DFT results

| compound | symmetry | case | theory | remark | interatomic distance of the most elongated Si-N neighbor pair at 24% strain in compression [Å] | interatomic distance of the most elongated Si-N neighbor pair at 25% strain in compression [Å] | interatomic distance of the most elongated Si-N neighbor pair at 25.5% strain in compression [Å] |
|---|---|---|---|---|---|---|---|
| hexagonal Si3N4 | No. 176 | β-Si3N4-type lattice, compressed along [0001], other strains unconstrained | r²SCAN | past the first instability in r2SCAN | 1.735 | 1.749 | 1.753 |